DFT results

1. Cu3Au-type ZrIr₃, (1 1 0) face: DFT-PBE surface energy γ 2.65 J m⁻²
2. LaPd2In (P63/mmc), (10-12) surface: DFT-r2SCAN surface energy γ 1.04 J m⁻²